Calculated properties

rev-vdW-DF2 gives MoF on Si-terminated Mo₃Si(110) a total net Bader charge summed over the adsorbate atoms of 0.10 e, a work function shift on adsorption at 1 adsorbate per 1.35 nm² of 0.42 eV and a highest harmonic vibrational frequency of the adsorbate of 604 1/cm. r2SCAN-D4//ωB97X-D3(BJ) gives the gas-phase ligand exchange Ir(acac)(CO)2 + Si2H6 → IrH(CO)2 + CH3C(O)CHC(CH3)OSiH2SiH3 (acac: acetylacetonate) (remark: not checked against measurements) a TS enthalpy at 298 K relative to separated reactants (singlet pathway, step 2 of 2) of 92.3 kJ mol⁻¹.